When interstitial N near the interface of HfO2/SiO2 on Si(001) (model 2) (0.3 Å into the amorphous SiO2 from interface 3, the second interface of SiO2 with HfO2, bonded to 1 Hf + 1 O + 1 Si at charge 0, bonded to 1 O + 2 Si at charge -1) is calculated with TASK (remark: one site in one model; one charge is only metastable; its depth differs with its charge; the same calculation in HSE06 missed its lab check), the transition level above valence band of Si (0/-1) is -0.62 eV.
When a near-interface hydrogen interstitial in SiO2/Si(001) model 2 (1.4 Å into the Si from interface 1, bonded to 2 Si at charge +1, bonded to 1 Si at charge -1) is calculated with DFT (r2SCAN) (remark: one site in one model; includes a wider rearrangement of the stack; the same calculation in HSE06 missed its lab check), the transition level above valence band of Si (+1/0) is 0.29 eV and the transition level above valence band of Si (0/-1) is 0.68 eV.
We ran HISS on a Si vacancy with added H near the interface of HfO2 on Si(001) (3.1 Å into the Si from interface 1, the upper (001) face of Si against HfO2) (remark: one site in one model; a metastable level in HSE06; the same calculation in HSE06 missed its lab check) and found that its transition level above valence band of Si (0/-1) is 1.09 eV.
When an N vacancy with added Cl near the Si3N4/Si(001) interface (0.1 Å into the Si from interface 1) is calculated with HISS (remark: one site in one model; the defect moves or rebonds away from this site; includes a wider rearrangement of the stack; the same calculation in HSE06 missed its lab check), the transition level above valence band of Si (+2/0) is 0.31 eV.
We ran DFT (r2SCAN) on an O vacancy near the interface of Hf0.5Zr0.5O2/SiO2 on the (001) surface of Si (2.7 Å into the amorphous Hf0.5Zr0.5O2 from interface 2, the first interface of SiO2 with Hf0.5Zr0.5O2, at a site bonded to 1 Hf + 2 Zr) (remark: one site in one model; includes a wider rearrangement of the stack; not converged with the cell's size; a lower structure may be missing; the same calculation in HSE06 missed its lab check) and found that its transition level above valence band of Si (+2/0) is 0.67 eV.